W3SiO8 in Immm was studied in SOGGA (remark: doubtful: the cell and its end members may not have kept one structure), where its enthalpy of mixing ΔH$_{mix}$ from the P42/mnm end members SiO$_2$ and WO$_2$ equals 77.54 meV/atom.